Simulation summary

r2SCAN run on amorphous Ga-Zn-O with Ga:Zn = 2:1, Ga atom (bonded to 4 O; 3.15 Å from the defect) at an O vacancy holding one H (charge +1; as H on metal; the missing O was bonded to 2 Ga and 1 Zn; nearest metals Ga at 1.6 Å, Zn at 2.4 Å, Ga at 2.4 Å, Ga at 3.1 Å and Ga at 3.1 Å) (remark: not checked against measurements; a learned potential made the glass; without the cell's charged background, about 0.2 eV higher per unit of positive charge; with the core hole its sign may differ) finished: initial-state Ga 1s binding-energy shift (relative to its element's mean in the defect-free film) = -0.10 eV, initial-state Ga 1s binding-energy shift (relative to the same atom without the defect) = 0.02 eV
RPBE on rescaled r2SCAN geometries run on copper [Fm-3m, cubic], (100) cleavage with Cd replacing Cu atoms at the fracture plane, 3.92 Cd per nm² or 1 per 4 primitive cells of the plane, neutral cell, cut between atomic planes 1.79 Å apart (remark: not checked against measurements) finished: change in the rigid work of separation per Cd atom (from the pure crystal's) = -0.61 eV, peak traction (in rigid separation, estimated at r2SCAN's peak opening) = 15.7 GPa, relative change in the peak traction (from the pure crystal's, estimated at r2SCAN's peak opening) = -13.7 %
DD-RSH-CAM run on MgZn7Se8 [F-43m, cubic], Sb dopant on a Zn site, an ordered alloy, on the 4b site with 4 Se neighbours at a mean 2.47 Å finished: zero phonon line (hole capture at charge 0) = 2.30 eV, relaxation energy (hole capture at charge 0) = 0.61 eV, mean phonon energy (hole capture at charge 0) = 15 meV, lower bound on the Huang Rhys factor (hole capture at charge 0) = 39.9, classical barrier to nonradiative capture (hole capture at charge 0) = 1.17 eV, emission peak if radiative (hole capture at charge 0) = 1.69 eV
HISS run on magnesium oxide [Fm-3m, cubic], Au dopant on a Mg site, net spin 1 μB at charge +2 and 2 μB at charge +1 (remark: the spin is unsure; a lower electronic state was found; such barriers missed their lab check, and real ones can be far lower) finished: classical capture barrier from the configuration-coordinate curves (electron capture at charge +2) = 2.39 eV, Marcus capture barrier (hole capture at charge +1) = 0.00 eV
transition-state theory on r2SCAN+rVV10 run on amorphous phase of La2Si2O7, reaction La-O + H2 → La-H + H-O of one molecule with one La-O bond, at one 2.53 Å bond picked as typical, with the attacked La bonded to 8 O, and the leaving O to 4 La at angles of 93°, 103° and 111° to the bond (remark: not checked against measurements; a learned potential made the glass; other bonds change too; may be several orders of magnitude too high; the search is unsure in glasses with a metal; counted from a lower form of the glass; no tunnelling or back reaction) finished: log10 of the rate per bond in s⁻¹ (in equilibrium with the gas at 1 bar, 25 °C) = -30.6
DD-PBE0 on HSE06 geometries run on monoclinic hafnia, F dopant on an O site adjacent to an Y dopant on a Hf site, charge +1, spin 1/2, on the O site with 3 Hf at a mean 2.08 Å, about C1 symmetry, nucleus: O with 2 Hf at 2.13 to 2.15 Å and 1 Y at 2.40 Å, with the most spin finished: isotropic ¹⁷O hyperfine coupling a = -43.9 MHz, axial ¹⁷O hyperfine coupling b (A∥ = a + 2b) = -109 MHz, quadrupole coupling eQVzz/h of ¹⁷O = -13.0 MHz, net spin on the atom (in its Voronoi cell) = 0.727 electrons
r2SCAN run on amorphous In-Ga-Zn-O (In:Ga:Zn = 3:1:1), O atom (bonded to 3 In; to 4 In without the defect; 3.30 Å from the defect) at an O vacancy holding one H (charge +1; as H on metal; the missing O was bonded to 2 In, 1 Ga and 1 Zn; nearest metals Ga at 1.7 Å, In at 2.2 Å, In at 2.3 Å, Zn at 2.7 Å and Ga at 3.2 Å) (remark: not checked against measurements; a learned potential made the glass; includes a lasting rearrangement of the glass; without the cell's charged background, about 0.2 eV higher per unit of positive charge; with the core hole its sign may differ) finished: initial-state O 1s binding-energy shift (relative to its element's mean in the defect-free film) = 0.10 eV, initial-state O 1s binding-energy shift (relative to the same atom without the defect) = -0.30 eV
DD-PBE0 on HSE06 geometries run on monoclinic gallium(III) oxide, C dopant on an O site, charge -1, spin 1/2, on the O site with 3 Ga at a mean 1.87 Å, about Cs symmetry, nucleus: C with 3 Ga at 1.87 to 1.90 Å, part of the defect and with the most spin finished: isotropic ¹³C hyperfine coupling a = 82.5 MHz, axial ¹³C hyperfine coupling b (A∥ = a + 2b) = 69.5 MHz, net spin on the atom (in its Voronoi cell) = 0.810 electrons
RPBE//rev-vdW-DF2 run on Si3H8* ⟶ SiH3SiH2* + SiH3* on Ni/Si-terminated NiSi(111) with an Cl areal density of 6.9 atoms per nm², 1.16 nm² cell (remark: it binds differently on the clean surface) finished: energy of the transition state less that on the clean surface, both relative to the gas = 2.09 eV
HSE06 on r2SCAN geometries run on amorphous In-Ga-O with In:Ga = 1:5, O atom (bonded to 2 In and 1 Ga; to 1 In and 2 Ga without the defect; 2.96 Å from the defect) at an O vacancy holding one H (charge +1; as H on metal; the missing O was bonded to 3 Ga; nearest metals Ga at 1.5 Å, Ga at 1.9 Å, Ga at 3.4 Å, Ga at 3.6 Å and Ga at 3.6 Å) (remark: such values missed their lab check; a learned potential made the glass; includes a lasting rearrangement of the glass; the sign means little, as η is near 1) finished: quadrupole coupling C_Q of ¹⁷O = -3.76 MHz
RPBE ΔSCF on r2SCAN+rVV10 geometries run on Ru(0001)-(2×2) with 0.25 ML of O in hcp sites, surface Ru atom (bonded to 9 Ru, and to C of the adsorbate; 1.1 Å below the adsorbate-free surface's top heavy atom) beside intact adsorbed CF, coverage 0.99 per nm² (remark: its lab check passed, but had no case like this; at best metastable, as a reacted form is lower) finished: core-level Ru 3d5/2 binding energy (from the Fermi level, calibrated to one measured line) = 279.61 eV, core-level Ru 3d5/2 binding-energy shift (relative to the substrate's own line) = -0.39 eV
ωB97M(2) with measured sublimation enthalpies run on the reaction NiCp2(g) + H2(g) → Ni(s) + 2 CpH(g) (remark: the same calculation in ωB97M-V missed its lab check) finished: reaction enthalpy at 298 K = 0.18 eV
r2SCAN run on O vacancy with added F near the SiO2/Si(001) interface (model 3), 0.4 Å into the amorphous SiO2 from interface 1 (remark: one site in one model; one charge is only metastable; the passivant doesn't stay bonded at the defect; its rebonding leaves an atom further out short of a bond; its depth differs with its charge; the same calculation in HSE06 missed its lab check) finished: transition level above valence band of Si (0/-1) = 0.83 eV
RPBE run on single Co adatom on Rh(111) covered by one pseudomorphic Ru layer (remark: the same calculation in r2SCAN+rVV10 missed its lab check on metal adatoms; the added element's arrangement is assumed) finished: adsorption energy from the free atom (negative if bound) = -3.744 eV
B3LYP-D4/C-PCM run on the aqueous cleavage of the Si-N bond of Si(CH2SiH3)(OH)2-NHSiH3 (a cluster model of SiCN) by HF with HCl, 3 further explicit waters, etchant at 1 mol/L, its parts already together, associative path (remark: this method missed its lab check; ωB97M-V's Si-N barriers are far below those from measured etch rates) finished: Gibbs energy rise at 25 °C (between the two points that set ωB97M-V's barrier) = 37.8 kJ/mol
r2SCAN run on zircon (ZrSiO4), P dopant on a Si site adjacent to an interstitial H atom, charge 0, Cs symmetry, atom: the defect's P, with 1 H and 4 O as neighbours finished: on-site force constant (stiffest axis, with all other atoms held) = 53.0 eV/Å², on-site force constant (middle axis, with all other atoms held) = 46.7 eV/Å², on-site force constant (softest axis, with all other atoms held) = 42.0 eV/Å²
rev-vdW-DF2 run on α-cristobalite SiO2(101) slab bearing 4.9 single silanols (≡Si-OH) per square nanometer of surface, band of the antisymmetric N-C stretch of CH3 bonded to N (mixed with the rock of CH3 bonded to N; 3 modes per cell) at the reacting site after the step O-H* + Mo(NMe2)4 → O-Mo(NMe2)3* + HNMe2, 1.6 nm² cell (remark: the product may have lower forms) finished: mean length of the stretching bonds = 1.464 Å
r2SCAN+rVV10 run on initially bare rutile SnO2(110), after replacing 2.3 O per nm² by 2 Br each, 1.29 nm² cell (remark: sensitive to the slab's thickness) finished: number of broken back bonds in the cell = 0
r2SCAN on HSE06 geometries run on sinoite (disilicon dinitride oxide), Cr dopant on a Si site, charge -1, spin 3/2, about C1 symmetry, nucleus: Cr with 1 O at 1.84 Å and 3 N at 1.91 to 1.92 Å, part of the defect and with the most spin finished: net spin on the atom (in its Voronoi cell) = 2.707 electrons
HSE06 run on interstitial H in amorphous In-Ga-Zn-O with an In:Ga:Zn atomic ratio of 5:1:6, Fermi level at the conduction band minimum, against ½H2 (remark: a learned potential made the glass; the activation energy is too high, to judge by measurements) finished: standard deviation over samples of the lowest formation energy plus long-range migration barrier (charge +1) = 0.09 eV
binary-encounter-Bethe (BEB) theory on G0W0 levels//ωB97X-D3(BJ) run on gaseous ClNO2, name: nitryl chloride (remark: not checked against measurements) finished: electron energy at the peak of the ionization cross section = 90 eV
HSE06 run on zinc-blende SiGe [F-43m], Ga on Si's site next to Ga on Si's site, an ordered alloy, charge -1, spin 1/2, about C2v symmetry, nucleus: Si with 4 Ge at 2.37 to 2.41 Å, 2.37 Å from the atom with the most spin, mean of 2 alike (remark: the cell is far too small for this state; the isotropic part lacks core polarization) finished: isotropic ²⁹Si hyperfine coupling a = 6.21 MHz, axial ²⁹Si hyperfine coupling b (A∥ = a + 2b) = -1.05 MHz
LAK with a full core hole on r2SCAN geometries run on amorphous InGaZnO4 with a low mass density of 5.24 g cm⁻³, random O atom, defect-free (remark: such values missed their lab check; a learned potential made the glass) finished: onset of the O K-edge absorption (where the cross-section reaches 0.25 Mb, with 1 eV broadening, calibrated to ZnO's measured peak, mean over the 4 sites where it's bonded to 1 Ga and 2 Zn) = 532.07 eV, onset of the O K-edge absorption (where the cross-section reaches 0.25 Mb, with 1 eV broadening, calibrated to ZnO's measured peak, mean over the 3 sites where it's bonded to 2 In and 1 Ga) = 531.82 eV, onset of the O K-edge absorption (where the cross-section reaches 0.25 Mb, with 1 eV broadening, calibrated to ZnO's measured peak, mean over the 7 sites where it's bonded to 2 In and 2 Zn) = 531.77 eV, onset of the O K-edge absorption (where the cross-section reaches 0.25 Mb, with 1 eV broadening, calibrated to ZnO's measured peak, mean over the 6 sites where it's bonded to 1 In and 2 Ga) = 532.17 eV, onset of the O K-edge absorption (where the cross-section reaches 0.25 Mb, with 1 eV broadening, calibrated to ZnO's measured peak, mean over the 13 sites where it's bonded to 1 In, 1 Ga and 1 Zn) = 531.78 eV, onset of the O K-edge absorption (where the cross-section reaches 0.25 Mb, with 1 eV broadening, calibrated to ZnO's measured peak, mean over the 3 sites where it's bonded to 1 In, 1 Ga and 2 Zn) = 532.06 eV
r2SCAN run on near-interface V_O for SiO2 on the polar c-plane faces of 4H-SiC, 3.1 Å into the amorphous SiO2 from interface 1, the Si face, (0001), of 4H-SiC against SiO2, total charge 0, reaction: Si-Si + a free H atom → Si• + H-Si, or a bridge of H (remark: one path at one site in one model; the reactants have a lower arrangement; not checked against measurements) finished: forward barrier = 0.70 eV, reaction energy (final less initial state) = -1.25 eV